First-principles data

Al₆PdCa (P4/mmm), -2.4% biaxial strain parallel to (001), zero out-of-plane strain | SG4 (remark: without LO-TO splitting) | top optical phonon: 434 cm⁻¹
Ga₂PtRh₃ (P3̄m1) | hybrid DFT (HSE06) (remark: without LO-TO splitting) | top optical phonon: 232 cm⁻¹
RuNb₂ (P3̄m1) | DFT (r2SCAN) (remark: without LO-TO splitting) | top optical phonon: 246 cm⁻¹
PdTiS₂ (R3̄m) | PET-OMat-S (machine-learned potential) (remark: without LO-TO splitting) | top optical phonon: 429 cm⁻¹
PbZrBa₂O₆ (Fm3̄m), uniaxial [111] strain of -1% | DFT (PBEsol) (remark: without LO-TO splitting) | top optical phonon: 752 cm⁻¹
MgLaNO (Pmc21) | SevenNet-0 (machine-learned potential) (remark: without LO-TO splitting) | top optical phonon: 485 cm⁻¹
SnLiCsBr₄Cl₂ (C2), -2% (001) biaxial strain | DFT (PBEsol) (remark: without LO-TO splitting) | top optical phonon: 300 cm⁻¹
H₂Hg₂O₃ (P3̄m1), at the lattice parameters of H₂Cd₂O₃ | r2SCAN+D3(BJ) (remark: without LO-TO splitting) | top optical phonon: 3758 cm⁻¹
L12 Rh₃Ta, [110]–[001] shear strain: +6.75% | hybrid DFT (HSE06) (remark: without LO-TO splitting) | top optical phonon: 278 cm⁻¹
ordered Cd₀.₂Mg₀.₈S₀.₈Se₀.₂ (I4̄m2) | SevenNet-0 (machine-learned potential) (remark: without LO-TO splitting) | top optical phonon: 350 cm⁻¹
distrontium cuprate (Sr₂CuO₃) (Immm) | DFT (PBEsol) (remark: without LO-TO splitting) | top optical phonon: 525 cm⁻¹
PbFe (P6/mmm) | DFT (PBEsol) (remark: without LO-TO splitting) | top optical phonon: 233 cm⁻¹